DFT results

Q: What does DFT-HSE06 give for an aluminum substitutional on tin in cassiterite (SnO2) (charge +1, spin 1, about C1 symmetry, nucleus: Sn with 6 O at 2.06 to 2.11 Å, 3.64 Å from the atom with the most spin, mean of 2 alike) (remark: the isotropic part lacks core polarization)?
A: The smallest-magnitude principal value of the ¹¹⁹Sn hyperfine tensor is 12.1 MHz, the principal ¹¹⁹Sn hyperfine coupling constant of intermediate magnitude is 12.7 MHz and the largest-magnitude principal value of the ¹¹⁹Sn hyperfine tensor is 13.3 MHz.